Relaxed structures from a DFT study of interstitial C near the interface of SiO2 on 4H-SiC(11-20)

They can include metastable forms and reference structures, such as a clean host or a free molecule. Learned potentials proposed many of the starting structures, and made any amorphous part.

A periodic cell (C161H8O114Si212), relaxed in HSE06:
495
Lattice="10.6618 10.0772 0 -10.6618 10.0772 0 0.455 0.5969 26.1351" pbc="T T T"
C -4.257 9.512 0.635
Si -7.87 10.222 0.627
Si 2.794 10.23 0.636
C -7.856 12.143 0.587
C -2.47 12.09 0.614
C 2.828 12.155 0.595
C 8.102 12.206 0.551
Si -4.187 12.928 0.604
Si 4.583 5.197 0.743
C -6.119 7.069 0.663
C 4.555 7.093 0.677
Si -4.328 7.615 0.666
Si 6.331 7.704 0.745
C 6.403 9.579 0.659
Si 8.116 10.309 0.744
Si 4.567 15.263 0.737
Si -0.796 15.412 0.746
C -0.636 17.287 0.735
Si 1.014 2.63 0.779
C 0.937 4.522 0.803
C -4.331 4.597 0.846
Si -0.737 5.334 0.818
C -0.589 7.188 0.778
C -9.593 9.505 0.756
C 1.075 9.501 0.766
Si -2.535 10.213 0.801
Si 1.024 12.704 0.773
Si 6.326 12.808 0.795
C 0.9 14.602 0.764
Si 1.187 7.658 0.918
C -4.289 14.771 0.876
Si 1.157 17.737 0.889
Si -5.212 10.244 2.134
C -5.172 12.149 2.088
Si 0.128 0.171 2.233
Si -1.644 2.73 2.159
C -3.39 7.108 2.226
Si -6.948 7.714 2.249
C -6.987 9.621 2.195
C 3.67 9.622 2.211
C 9.018 9.666 2.245
Si 0.136 10.233 2.248
Si 5.438 10.254 2.192
Si 3.691 12.75 2.199
Si -6.953 12.751 2.151
Si -1.616 12.777 2.171
C 3.668 14.631 2.246
Si -1.612 17.857 2.247
C 0.116 2.054 2.272
C -1.637 4.616 2.296
C 3.689 4.556 2.25
Si -3.414 5.225 2.328
Si 1.917 5.158 2.306
C 7.277 7.141 2.27
Si -1.602 7.745 2.263
Si 3.721 7.717 2.269
C -1.624 9.617 2.286
C 0.142 12.12 2.277
C 5.454 12.132 2.284
C -1.637 14.687 2.265
Si 1.891 15.238 2.282
C 1.994 7.028 2.399
Si -3.399 15.334 2.353
C 1.975 17.108 2.371
C -4.311 9.631 3.714
C 6.353 9.63 3.744
Si -7.857 10.247 3.745
C -7.85 12.138 3.722
C -2.523 12.158 3.728
C 8.13 12.168 3.734
Si -4.302 12.767 3.711
Si 1.023 2.677 3.794
C -4.318 4.578 3.827
C 1.022 4.557 3.831
Si -0.745 5.205 3.827
Si 4.583 5.203 3.79
C -6.052 7.102 3.773
C -0.737 7.1 3.807
C 4.619 7.104 3.79
Si -4.286 7.74 3.762
Si 1.041 7.714 3.843
Si 6.382 7.747 3.797
C -9.63 9.61 3.768
C 1.035 9.603 3.784
Si 2.802 10.245 3.764
Si -2.532 10.265 3.78
Si 8.127 10.276 3.773
C 2.798 12.136 3.754
Si 1.021 12.754 3.805
Si 6.349 12.767 3.801
C 1.016 14.636 3.82
C -4.309 14.654 3.825
Si -0.748 15.289 3.8
Si 4.57 15.28 3.786
C -0.742 17.192 3.788
Si 1.037 17.797 3.826
Si 0.136 0.168 5.31
C 0.134 2.058 5.325
Si -1.642 2.693 5.299
C -1.644 4.579 5.343
C 3.691 4.575 5.321
Si -3.42 5.213 5.343
Si 1.918 5.202 5.348
C -3.408 7.111 5.308
C 7.258 7.106 5.327
Si -6.961 7.726 5.307
Si -1.635 7.732 5.327
Si 3.703 7.725 5.32
C -6.972 9.615 5.288
C -1.647 9.622 5.315
C 3.692 9.614 5.304
C 9.016 9.625 5.306
Si -5.198 10.249 5.272
Si 0.134 10.244 5.319
Si 5.464 10.251 5.3
C -5.193 12.142 5.264
C 0.127 12.135 5.33
C 5.463 12.142 5.33
Si -6.971 12.762 5.277
Si -1.647 12.771 5.296
Si 3.686 12.763 5.301
C -1.642 14.658 5.328
C 3.686 14.653 5.321
Si -3.418 15.284 5.345
Si 1.913 15.281 5.339
C 1.925 17.177 5.348
Si -1.634 17.811 5.321
C 1.929 7.096 5.363
C -6.074 7.103 6.839
C 4.59 7.101 6.849
Si -4.302 7.732 6.841
C -9.638 9.616 6.849
C -4.312 9.621 6.823
C 6.354 9.618 6.839
Si -7.861 10.246 6.831
Si 2.799 10.246 6.843
Si -2.535 10.251 6.845
Si 8.129 10.25 6.845
C -7.861 12.14 6.822
C -2.536 12.144 6.836
C 2.794 12.14 6.837
C 8.128 12.144 6.841
Si -4.312 12.764 6.829
Si 1.022 2.686 6.861
C -4.307 4.579 6.871
C 1.025 4.574 6.876
Si -0.749 5.209 6.869
Si 4.582 5.206 6.856
C -0.744 7.105 6.861
Si 1.031 7.727 6.878
Si 6.363 7.729 6.854
C 1.022 9.616 6.857
Si 1.017 12.764 6.865
Si 6.352 12.767 6.862
C -4.307 14.652 6.868
C 1.024 14.652 6.87
Si -0.749 15.288 6.859
Si 4.58 15.285 6.855
C -0.743 17.184 6.854
Si 1.032 17.805 6.868
C 0.129 2.066 8.402
Si -1.646 2.691 8.385
C -1.639 4.579 8.395
C 3.692 4.575 8.39
Si -3.414 5.211 8.397
Si 1.918 5.207 8.407
C -3.409 7.107 8.377
C 1.923 7.103 8.405
C 7.254 7.103 8.385
Si -6.965 7.726 8.372
Si -1.635 7.731 8.39
Si 3.698 7.725 8.38
C -6.976 9.614 8.371
C -1.648 9.62 8.382
C 3.686 9.614 8.38
C 9.017 9.619 8.38
Si -5.202 10.248 8.367
Si 5.462 10.247 8.38
Si 0.128 10.25 8.393
C -5.202 12.142 8.372
C 0.125 12.143 8.406
C 5.459 12.142 8.396
Si -6.979 12.763 8.366
Si -1.65 12.768 8.382
Si 3.681 12.764 8.376
C -1.64 14.656 8.388
C 3.691 14.652 8.389
Si -3.414 15.285 8.396
Si 1.917 15.285 8.402
C 1.923 17.181 8.397
Si -1.634 17.807 8.387
Si 0.131 20.327 8.388
Si 1.015 2.69 9.946
C -4.301 4.578 9.933
C 1.031 4.578 9.943
Si -0.743 5.21 9.923
Si 4.586 5.204 9.925
C -6.068 7.099 9.894
C -0.737 7.105 9.92
C 4.594 7.098 9.901
Si -4.295 7.73 9.909
Si 1.034 7.731 9.934
Si 6.368 7.728 9.915
C -9.647 9.622 9.927
C -4.316 9.62 9.909
C 1.013 9.623 9.932
C 6.347 9.618 9.917
Si -7.87 10.243 9.91
Si -2.54 10.249 9.915
Si 2.791 10.243 9.917
Si 8.124 10.248 9.915
C -7.873 12.136 9.894
C -2.543 12.144 9.918
C 2.786 12.136 9.902
C 8.12 12.143 9.921
Si -4.318 12.765 9.924
Si 1.012 12.767 9.95
Si 6.344 12.766 9.937
C -4.301 14.653 9.931
C 1.029 14.655 9.939
Si -0.744 15.287 9.918
Si 4.586 15.282 9.923
C -0.736 17.182 9.917
Si 1.034 17.808 9.928
C -3.379 7.106 11.435
C 7.283 7.105 11.44
Si -6.956 7.714 11.421
Si 3.706 7.714 11.428
C -6.983 9.604 11.446
C -1.655 9.624 11.448
C 9.008 9.623 11.448
Si -5.22 10.253 11.444
Si -6.994 12.758 11.425
Si 3.667 12.758 11.431
C -1.628 14.657 11.448
C 0.111 2.081 11.506
Si -1.659 2.692 11.458
C -1.627 4.58 11.452
C 3.697 4.563 11.458
Si -3.403 5.209 11.461
Si 1.931 5.211 11.476
C 1.932 7.105 11.46
Si -1.61 7.737 11.455
C 3.679 9.604 11.453
Si 0.12 10.26 11.471
Si 5.442 10.253 11.452
C -5.218 12.145 11.466
C 5.443 12.145 11.477
C 0.109 12.159 11.51
Si -1.661 12.77 11.456
C 3.696 14.64 11.455
Si -3.405 15.285 11.46
Si 1.93 15.288 11.472
C 1.932 17.182 11.453
Si -1.609 17.813 11.453
Si 0.121 20.337 11.468
C -6.009 7.037 12.889
C 4.652 7.037 12.897
Si -4.277 7.741 12.944
Si 6.385 7.741 12.949
C -7.928 12.112 12.903
C 2.731 12.113 12.908
C -4.283 4.572 13.012
C 1.082 4.623 13.046
Si -0.71 5.233 12.964
Si 4.598 5.159 13.002
C -0.705 7.116 12.996
Si 1.076 7.747 13.01
C -4.358 9.631 12.976
C 0.998 9.623 13.005
C 6.305 9.632 12.982
Si -7.896 10.233 12.979
Si -2.579 10.229 12.977
Si 2.765 10.234 12.986
Si 8.084 10.228 12.979
C -2.58 12.126 12.984
C 8.084 12.125 12.988
Si -4.333 12.764 13.024
Si 6.329 12.765 13.031
C -4.284 14.648 13.013
C 1.08 14.7 13.042
Si 4.599 15.237 12.996
Si -0.712 15.31 12.96
C -0.705 17.192 12.993
Si 1.076 17.822 13.002
C 1 19.698 13
Si 1.017 2.725 13.055
Si 1.014 12.803 13.062
Si -1.684 2.734 14.432
Si -6.801 7.684 14.386
Si 3.862 7.687 14.394
Si -7.093 12.673 14.424
Si 3.569 12.675 14.426
Si -1.689 12.813 14.431
C -1.626 4.614 14.469
Si -3.377 5.305 14.488
C -3.4 7.164 14.492
C 2.079 7.212 14.531
C 7.263 7.164 14.495
Si -1.641 7.705 14.517
C -6.948 9.526 14.475
C 3.714 9.528 14.482
C -1.677 9.561 14.458
C 8.989 9.559 14.457
Si 0.031 10.222 14.504
Si 10.697 10.219 14.501
C -1.627 14.692 14.466
Si -3.378 15.381 14.489
C 2.078 17.286 14.52
Si -1.639 17.78 14.516
C 0.061 2.041 14.583
C 3.725 4.498 14.586
Si 1.994 5.33 14.593
Si -5.218 10.223 14.563
Si 5.445 10.226 14.57
C -5.305 12.119 14.55
C 0.053 12.119 14.594
C 5.356 12.123 14.557
C 3.724 14.578 14.576
Si 1.993 15.406 14.587
H -2.171 9.936 15.36
H 8.496 9.935 15.361
H -7.783 12.158 15.623
H 2.875 12.168 15.627
O -5.902 7.272 15.722
O 4.762 7.275 15.73
O -4.233 5.014 15.847
O 0.96 5.067 15.818
O -0.964 6.927 15.84
O -7.605 9.48 15.781
O -4.463 9.47 15.817
O 3.056 9.486 15.788
O 6.201 9.473 15.823
O -5.183 12.766 15.846
O -4.233 15.088 15.85
O 0.96 15.135 15.811
O -0.958 17.002 15.836
O 0.562 19.542 15.849
Si -0.646 5.321 15.901
O 0.559 9.47 15.852
O -2.223 12.429 15.949
O 5.473 12.774 15.852
Si -0.644 15.394 15.898
Si 1.786 18.487 15.946
O 0.336 2.443 15.968
Si -4.368 7.826 15.962
Si 6.298 7.829 15.966
Si 1.784 8.418 15.956
O 8.458 12.422 15.954
O 0.315 12.511 15.988
Si -5.67 14.35 15.983
Si 4.987 14.361 15.974
Si -0.972 2.817 16.926
Si -1.001 12.895 16.934
O -1.059 4.434 17.204
O -1.065 14.514 17.202
O 1.668 17.686 17.332
O 4.371 4.567 17.43
O -3.726 7.498 17.42
O 6.945 7.504 17.421
O 1.657 7.641 17.354
O 4.35 14.68 17.409
O -0.962 2.083 18.326
O -1.044 12.173 18.343
Si -3.503 8.103 18.919
Si 7.175 8.103 18.921
Si 1.73 17.849 18.933
Si 1.703 7.82 18.955
O -2.069 8.862 18.996
O 8.601 8.884 18.982
Si 4.535 14.35 18.969
Si -6.114 14.354 19
O -7.36 8.02 19.214
O 3.272 8.078 19.248
O -4.81 9.029 19.163
O 5.854 9.001 19.189
O -6.623 12.881 19.339
O 3.877 12.94 19.296
O 6.103 14.3 19.321
O 0.623 18.959 19.34
O 0.599 8.936 19.36
O -4.558 14.435 19.404
O -6.962 10.415 19.564
O 3.781 10.479 19.577
O 1.372 6.494 19.831
Si -6.268 9.012 19.848
O 1.416 16.523 19.815
Si -1.321 2.11 19.895
O 3.701 5.327 19.855
Si 4.395 9.044 19.87
Si -1.38 12.216 19.919
O 3.801 15.443 19.878
Si -0.852 9.225 20.02
Si -0.821 19.283 19.995
O -3.459 7.04 20.128
O 7.261 7.038 20.122
O 7.785 12.489 20.142
O -2.921 12.564 20.205
O 1.75 2.003 20.287
Si -7.332 11.786 20.254
Si 3.28 11.815 20.252
O 1.68 11.992 20.285
O 9.738 10.742 20.435
O -1.021 10.758 20.458
Si 6.862 13.711 20.62
O -0.474 3.204 20.721
O -0.488 13.297 20.717
Si -3.824 13.797 20.697
Si 2.446 5.727 20.78
Si 2.499 15.773 20.769
Si 1.004 2.997 21.316
O -2.954 4.814 21.295
Si 0.991 13.048 21.295
O 1.8 14.443 21.34
O 1.741 4.426 21.404
O -0.937 8.443 21.421
O -6.094 8.655 21.415
O 4.525 8.722 21.445
O -2.961 14.946 21.412
O -0.924 18.513 21.4
Si -3.471 6.308 21.571
Si -3.494 16.454 21.597
O 5.803 13.261 21.727
O -6.873 11.707 21.799
O 3.711 11.837 21.807
O -4.926 13.35 21.777
O 3.003 6.637 22.002
O 3.037 16.667 22.013
O 5.63 6.438 22.09
O -4.974 6.391 22.174
Si -6.248 7.369 22.384
Si 4.379 7.411 22.381
O -2.461 6.88 22.693
Si -5.659 12.249 22.688
Si 4.99 12.262 22.676
O -2.572 17.143 22.725
O 1.027 2.337 22.802
Si -1.661 8.268 22.843
O 1 12.421 22.792
Si -1.674 18.473 22.82
O 5.886 10.991 23.04
O -4.599 11.108 23.042
O 8.004 9.625 23.148
O -2.777 9.37 23.211
O -6.27 7.887 23.91
O 4.388 7.886 23.922
O -0.517 8.237 23.994
Si -3.356 10.66 23.974
Si 7.187 10.751 23.968
O -2.179 11.776 23.965
O 8.06 12.116 23.973
O -6.239 12.897 24.042
O 4.531 12.99 24.031
O -0.541 18.381 23.977
O -0.636 3.775 24.066
H -4.138 13.29 24.098
O -0.621 13.857 24.132
Si 0.847 3.156 24.181
Si 0.875 13.233 24.175
O 2.197 4.062 24.377
O 2.236 14.116 24.356
O -3.689 15.229 24.385
O -3.077 4.559 24.473
Si -2.023 3.309 24.783
C -3.569 13.878 24.787
Si -1.876 13.104 24.865
Si 3.605 3.656 25.139
Si 3.648 13.743 25.134
Si -6.711 8.336 25.386
Si 3.962 8.352 25.396
Si -0.349 8.915 25.444
O 6.476 10.487 25.431
O -4.129 10.59 25.44
Si -0.383 19.067 25.422
Si -2.896 5.783 25.542
O -3.223 7.396 25.479
O 7.504 7.628 25.541
O -6.782 9.974 25.496
O 3.864 9.988 25.497
O 4.327 15.165 25.549
O 0.751 2.46 25.643
O 4.337 5.045 25.579
O 0.945 9.934 25.567
O -1.552 9.965 25.637
O 9.136 10.132 25.557
O 0.799 12.507 25.628
O -1.391 15.721 25.65
Si -2.97 16.09 25.556
O 0.951 20.03 25.552
O -1.288 5.636 25.721
O 2.482 7.735 25.733
O 2.462 17.815 25.709
H 6.008 12.966 25.766
H 1.893 15.591 26.034
H 1.908 5.524 26.066

A periodic cell (C161H8O114Si212, charge -1, net moment 1 μB), relaxed in HSE06:
495
Lattice="10.6618 10.0772 0 -10.6618 10.0772 0 0.455 0.5969 26.1351" pbc="T T T"
C 8.107 12.194 0.543
C -4.243 9.518 0.612
C 6.418 9.533 0.635
Si -7.863 10.24 0.621
Si 2.801 10.228 0.649
C -7.829 12.17 0.578
C -2.536 12.171 0.568
C 2.834 12.153 0.604
C -6.11 7.072 0.658
C 4.56 7.119 0.723
Si -4.317 7.62 0.669
Si 6.355 7.625 0.68
C -9.586 9.507 0.748
Si -2.537 10.274 0.742
Si 8.117 10.29 0.731
Si 4.575 15.262 0.732
Si -0.854 15.413 0.719
C -0.628 17.288 0.732
Si 1.043 2.638 0.767
C 0.951 4.531 0.798
C -4.322 4.594 0.842
Si 4.588 5.222 0.841
Si -0.725 5.344 0.807
C -0.597 7.207 0.768
C 1.082 9.505 0.772
Si 1.021 12.71 0.772
Si -4.326 12.812 0.779
Si 6.334 12.802 0.791
C 0.876 14.604 0.752
Si 1.189 7.663 0.917
C -4.325 14.66 0.901
Si 1.159 17.736 0.884
Si -1.634 2.726 2.146
Si 0.129 0.169 2.223
C -3.388 7.105 2.231
C 7.278 7.107 2.246
Si -6.95 7.71 2.245
Si -1.609 7.764 2.25
C -6.992 9.614 2.196
C 3.672 9.629 2.226
C 9.019 9.656 2.239
Si -5.216 10.228 2.158
Si 0.128 10.244 2.239
Si 5.449 10.228 2.174
Si -6.96 12.749 2.181
Si 3.697 12.745 2.197
Si -1.639 12.804 2.155
C 3.668 14.629 2.24
Si -1.616 17.84 2.234
C 0.127 2.055 2.263
C 3.664 4.549 2.307
C -1.629 4.617 2.286
Si -3.407 5.223 2.324
Si 1.912 5.162 2.318
Si 3.726 7.729 2.281
C -1.642 9.646 2.254
C -5.2 12.108 2.268
C 0.125 12.126 2.271
C 5.462 12.117 2.275
C -1.628 14.689 2.284
Si 1.879 15.234 2.267
Si -3.393 15.294 2.319
C 1.991 7.033 2.404
C 1.976 17.104 2.368
C -4.307 9.613 3.727
C 6.359 9.616 3.737
Si -7.861 10.244 3.747
C -7.867 12.134 3.744
C -2.528 12.161 3.736
C 8.135 12.164 3.728
Si 1.016 2.677 3.796
C -4.317 4.572 3.822
C 1.011 4.559 3.84
Si -0.75 5.21 3.822
Si 4.581 5.198 3.813
C -6.052 7.098 3.773
C -0.744 7.11 3.8
C 4.617 7.1 3.802
Si -4.284 7.731 3.766
Si 1.038 7.719 3.84
Si 6.386 7.728 3.774
C -9.633 9.607 3.766
C 1.029 9.609 3.781
Si 2.799 10.25 3.765
Si -2.536 10.27 3.769
Si 8.129 10.269 3.763
C 2.794 12.14 3.754
Si -4.312 12.762 3.786
Si 1.013 12.757 3.798
Si 6.353 12.759 3.791
C 1.017 14.637 3.819
C -4.309 14.651 3.836
Si -0.749 15.288 3.801
Si 4.569 15.276 3.779
C -0.742 17.191 3.787
Si 1.035 17.794 3.82
Si 0.134 0.166 5.306
C 0.128 2.056 5.33
Si -1.644 2.691 5.295
C -1.648 4.578 5.342
C 3.687 4.571 5.343
Si -3.422 5.208 5.34
C -3.409 7.104 5.314
C 7.259 7.104 5.323
Si -6.962 7.723 5.305
Si -1.638 7.733 5.323
Si 3.703 7.724 5.321
C -6.973 9.611 5.293
C -1.649 9.623 5.31
C 3.69 9.614 5.306
C 9.016 9.623 5.304
Si -5.198 10.244 5.282
Si 0.131 10.246 5.315
Si 5.465 10.243 5.289
C -5.199 12.135 5.322
C 0.128 12.135 5.332
C 5.464 12.137 5.323
Si -6.977 12.759 5.293
Si -1.646 12.771 5.296
Si 3.685 12.761 5.297
C -1.639 14.658 5.336
C 3.688 14.651 5.321
Si -3.416 15.284 5.343
Si 1.914 15.279 5.333
C 1.925 17.175 5.347
Si -1.634 17.808 5.316
Si 1.915 5.201 5.351
C 1.926 7.098 5.364
C -6.075 7.101 6.841
Si -4.302 7.728 6.842
Si 6.363 7.727 6.847
C -9.64 9.615 6.85
C -4.311 9.616 6.832
C 6.353 9.616 6.836
Si -7.863 10.244 6.833
Si 2.798 10.245 6.841
Si 8.129 10.249 6.839
Si -2.535 10.251 6.843
C -7.867 12.137 6.836
C -2.536 12.144 6.843
C 2.795 12.14 6.838
C 8.126 12.143 6.84
Si 1.018 2.684 6.863
C -4.31 4.575 6.871
C 1.021 4.573 6.881
Si -0.752 5.209 6.866
Si 4.582 5.205 6.866
C -0.746 7.105 6.86
C 4.589 7.1 6.854
Si 1.03 7.727 6.876
C 1.021 9.616 6.857
Si -4.313 12.764 6.855
Si 1.018 12.764 6.863
Si 6.349 12.763 6.857
C -4.306 14.653 6.877
C 1.025 14.652 6.871
Si -0.749 15.287 6.859
Si 4.579 15.283 6.853
C -0.743 17.183 6.855
Si 1.032 17.803 6.865
C 0.126 2.064 8.406
Si -1.649 2.689 8.383
C -1.641 4.578 8.395
C 3.69 4.573 8.4
Si -3.416 5.209 8.396
Si 1.916 5.206 8.407
C -3.41 7.104 8.38
C 1.922 7.103 8.406
C 7.255 7.104 8.384
Si -6.965 7.725 8.372
Si -1.636 7.73 8.388
Si 3.697 7.725 8.38
C -6.977 9.613 8.375
C -1.648 9.619 8.383
C 3.685 9.614 8.381
C 9.015 9.618 8.38
Si -5.202 10.246 8.373
Si 5.461 10.246 8.376
Si 0.128 10.25 8.391
C -5.204 12.14 8.395
C 0.126 12.143 8.408
C 5.458 12.14 8.395
Si -6.981 12.762 8.374
Si -1.649 12.768 8.384
Si 3.681 12.763 8.374
C -1.638 14.656 8.393
C 3.691 14.652 8.39
Si -3.413 15.286 8.398
Si 1.917 15.284 8.4
C 1.923 17.18 8.398
Si -1.634 17.806 8.384
Si 0.13 20.325 8.386
Si 1.013 2.689 9.948
C -4.302 4.576 9.934
C 1.029 4.577 9.946
Si -0.745 5.209 9.921
Si 4.586 5.204 9.928
C -6.068 7.098 9.897
C -0.737 7.105 9.921
C 4.594 7.098 9.903
Si -4.295 7.729 9.91
Si 1.033 7.731 9.932
Si 6.368 7.728 9.912
C -9.648 9.622 9.928
C -4.316 9.618 9.915
C 1.013 9.623 9.933
C 6.347 9.618 9.916
Si -7.871 10.243 9.912
Si -2.54 10.249 9.915
Si 2.791 10.243 9.916
Si 8.123 10.248 9.913
C -7.876 12.135 9.903
C -2.543 12.143 9.924
C 2.786 12.136 9.903
C 8.118 12.143 9.922
Si -4.318 12.765 9.935
Si 1.013 12.767 9.949
Si 6.343 12.765 9.934
C -4.301 14.654 9.937
C 1.03 14.655 9.941
Si -0.744 15.287 9.918
Si 4.585 15.282 9.922
C -0.736 17.182 9.918
Si 1.034 17.807 9.927
C -3.38 7.106 11.438
C 7.283 7.106 11.439
Si -6.956 7.714 11.423
Si 3.706 7.714 11.427
C 9.007 9.623 11.448
Si -5.22 10.253 11.448
Si 5.442 10.253 11.448
Si -6.995 12.758 11.431
Si 3.666 12.758 11.431
C 0.11 2.081 11.509
Si -1.66 2.692 11.457
C -1.628 4.58 11.453
C 3.696 4.563 11.462
Si -3.404 5.209 11.46
Si 1.931 5.211 11.475
C 1.932 7.105 11.46
Si -1.61 7.737 11.454
C -6.984 9.604 11.45
C -1.655 9.624 11.45
C 3.678 9.605 11.453
Si 0.119 10.26 11.471
C -5.219 12.145 11.477
C 5.442 12.145 11.477
C 0.11 12.159 11.512
Si -1.66 12.77 11.459
C 3.697 14.641 11.458
C -1.627 14.658 11.451
Si -3.404 15.286 11.462
Si 1.931 15.288 11.472
C 1.932 17.182 11.455
Si -1.609 17.814 11.452
Si 0.12 20.336 11.467
C -6.009 7.037 12.893
C 4.653 7.037 12.896
Si -4.277 7.742 12.945
Si 6.386 7.742 12.946
C -7.929 12.113 12.909
C 2.731 12.114 12.909
C -4.283 4.572 13.012
C 1.082 4.623 13.046
Si -0.71 5.233 12.963
Si 4.599 5.16 13.002
C -0.705 7.115 12.996
Si 1.076 7.747 13.007
C -4.358 9.632 12.98
C 0.998 9.623 13.005
C 6.304 9.633 12.98
Si -7.897 10.233 12.982
Si -2.579 10.229 12.98
Si 2.764 10.235 12.984
Si 8.083 10.229 12.977
C -2.579 12.126 12.99
C 8.082 12.126 12.988
Si -4.333 12.766 13.03
Si 6.329 12.766 13.03
C -4.283 14.649 13.015
C 1.081 14.701 13.044
Si 4.598 15.238 12.998
Si -0.711 15.311 12.961
C -0.704 17.193 12.994
Si 1.076 17.823 13.003
C 0.999 19.699 13.001
Si 1.016 2.725 13.057
Si 1.014 12.803 13.063
Si -1.685 2.734 14.433
Si -6.801 7.686 14.389
Si 3.862 7.688 14.391
Si -7.093 12.675 14.428
Si 3.568 12.677 14.428
Si -1.687 12.813 14.436
C -1.626 4.614 14.468
Si -3.376 5.305 14.486
C -3.399 7.165 14.492
C 2.08 7.211 14.526
C 7.263 7.167 14.492
Si -1.64 7.704 14.517
C -6.949 9.527 14.479
C 3.713 9.529 14.479
C -1.675 9.56 14.46
C 8.988 9.56 14.456
Si 0.033 10.221 14.505
Si 10.696 10.221 14.499
C -1.626 14.693 14.467
Si -3.377 15.384 14.488
C 2.078 17.288 14.523
Si -1.639 17.782 14.514
C 0.059 2.041 14.585
C 3.725 4.501 14.584
Si 1.994 5.33 14.59
Si -5.219 10.225 14.567
Si 5.442 10.229 14.565
C -5.306 12.122 14.557
C 0.056 12.119 14.596
C 5.355 12.125 14.557
C 3.725 14.58 14.581
Si 1.993 15.408 14.588
H -2.169 9.935 15.363
H 8.496 9.936 15.36
H -7.783 12.164 15.627
H 2.876 12.169 15.628
O -5.899 7.273 15.724
O 4.764 7.279 15.726
O -4.229 5.013 15.846
O 0.961 5.064 15.815
O -0.963 6.925 15.839
O -7.605 9.48 15.787
O -4.462 9.472 15.819
O 3.056 9.484 15.786
O 6.2 9.479 15.817
O -4.23 15.091 15.848
O 0.961 15.138 15.813
O -0.959 17.004 15.836
O 0.561 19.546 15.848
Si -0.645 5.318 15.901
O 0.56 9.465 15.852
O -5.185 12.772 15.851
O 5.474 12.774 15.853
Si -0.645 15.396 15.899
O 0.334 2.44 15.972
Si -4.364 7.828 15.962
Si 6.299 7.836 15.96
Si 1.785 8.412 15.953
O -2.217 12.429 15.956
O 8.456 12.423 15.955
O 0.32 12.512 15.989
Si -5.67 14.358 15.982
Si 4.991 14.362 15.979
Si 1.782 18.488 15.95
Si -0.974 2.814 16.93
Si -0.993 12.896 16.941
O -1.057 4.432 17.203
O -1.062 14.516 17.203
O 1.662 7.617 17.34
O 1.649 17.693 17.337
O 4.369 4.596 17.421
O -3.717 7.503 17.417
O 6.95 7.521 17.412
O 4.368 14.687 17.418
O -0.971 2.08 18.33
O -1.023 12.178 18.349
Si 1.72 7.796 18.942
Si -3.501 8.117 18.915
Si 7.183 8.123 18.911
Si 1.716 17.845 18.941
O -2.064 8.872 18.991
O 8.602 8.919 18.968
Si -6.112 14.34 18.985
Si 4.553 14.357 18.981
O -4.819 9.031 19.147
O -7.366 7.991 19.211
O 3.292 8.055 19.214
O 5.855 9.005 19.199
O 0.615 8.917 19.332
O -6.65 12.866 19.265
O 3.954 12.915 19.28
O -4.554 14.387 19.375
O 6.117 14.362 19.353
O 0.617 18.96 19.36
O -6.997 10.395 19.48
O 3.742 10.465 19.547
O 1.395 6.474 19.823
Si -6.285 9.011 19.822
O 1.395 16.516 19.815
Si -1.321 2.121 19.904
O 3.722 5.306 19.865
Si 4.384 9.044 19.859
Si -1.361 12.205 19.928
O 3.768 15.415 19.884
Si -0.829 9.212 20.007
Si -0.833 19.289 20.008
O 7.309 7.041 20.087
O -3.456 7.06 20.125
Si -7.34 11.767 20.191
Si 3.303 11.818 20.236
O -2.905 12.543 20.201
O 7.792 12.534 20.151
O 1.744 1.993 20.261
O 1.71 12.04 20.267
O -0.984 10.745 20.449
O 9.725 10.75 20.45
Si 6.878 13.757 20.648
O -0.46 3.212 20.716
O -0.48 13.283 20.739
Si -3.821 13.774 20.686
Si 2.465 5.712 20.786
Si 2.477 15.774 20.78
Si 1.017 2.981 21.31
O -2.943 4.861 21.33
Si 1.003 13.047 21.315
O 1.76 4.407 21.401
O -0.892 8.414 21.4
O -6.117 8.677 21.394
O 4.477 8.753 21.436
O 1.778 14.46 21.381
O -2.972 14.946 21.369
O -0.962 18.498 21.397
Si -3.478 6.356 21.582
Si -3.493 16.455 21.557
O -6.841 11.665 21.712
O 5.818 13.29 21.747
O 3.742 11.838 21.786
O -4.918 13.324 21.758
O 5.626 6.497 22.001
O 3.009 6.634 22.001
O 3.022 16.69 22.003
O -4.994 6.416 22.154
Si -6.265 7.396 22.373
Si 4.373 7.438 22.379
Si -5.636 12.186 22.636
O -2.509 6.983 22.707
Si 5.011 12.262 22.674
O -2.582 17.094 22.727
O 1.022 2.303 22.786
Si -1.624 8.326 22.831
O 1.032 12.383 22.795
Si -1.689 18.432 22.835
O -4.601 11.017 22.959
O 5.909 10.987 23.012
O -2.616 9.535 23.165
O 7.994 9.589 23.152
O -6.276 7.905 23.9
O 4.357 7.959 23.899
O -0.492 8.243 23.991
Si -3.361 10.732 23.954
Si 7.195 10.735 23.96
O -2.387 12.021 23.998
O 8.066 12.104 23.961
O -6.26 12.728 23.996
O 4.554 12.964 24.041
O -0.535 18.366 23.969
O -0.626 3.75 24.058
O -0.535 13.884 24.128
Si 0.859 3.126 24.17
Si 0.911 13.198 24.184
O 2.208 4.021 24.336
O 2.271 14.083 24.353
O -3.013 14.47 24.442
O -3.061 4.557 24.468
O 5.689 5.624 24.615
Si -2.015 3.296 24.775
Si -1.918 13.35 24.82
Si 3.675 3.641 25.033
Si 3.671 13.725 25.143
C 4.673 5.143 25.337
Si -6.704 8.347 25.384
Si 3.978 8.342 25.412
Si -0.341 8.947 25.433
O -4.143 10.465 25.383
O 6.482 10.479 25.418
Si -3.214 15.825 25.396
Si -0.38 19.051 25.417
Si -2.882 5.782 25.54
O -3.205 7.399 25.486
O 7.429 7.456 25.495
O -6.782 9.98 25.498
O 3.875 9.983 25.522
O 9.143 10.123 25.539
O 4.346 15.154 25.545
O 0.955 20.022 25.545
O 0.766 2.454 25.645
O 0.975 9.932 25.564
O -1.508 10.055 25.577
O 0.819 12.483 25.638
O -1.274 5.633 25.711
O 2.488 7.735 25.741
O -1.492 15.745 25.712
O 2.474 17.814 25.709
H -4.629 12.929 25.754
H 6.016 12.966 25.76
H 1.87 15.588 26.02
H 1.942 5.527 26.066
